Computed values

Within HSE06, the F_{O}–H_{i} complex in ferroelectric orthorhombic HfO2 (charge -1, spin 1/2, on the O site with 3 Hf at a mean 2.10 Å, about C1 symmetry, nucleus: Hf with 1 H at 1.98 Å, 6 O at 2.07 to 2.58 Å and 1 F at 2.54 Å, with the most spin) (remark: hardly checked against measurements for such a metal; this charge is never the stable one; the electron may be partly the host's own; the orbital term is left out, and may be large; the isotropic part lacks core polarization) is found to have a ¹⁷⁷Hf A-tensor eigenvalue of smallest magnitude of 32.0 MHz, a ¹⁷⁷Hf principal hyperfine coupling constant (middle by magnitude) of 35.6 MHz and a ¹⁷⁷Hf A-tensor eigenvalue of largest magnitude of 52.1 MHz.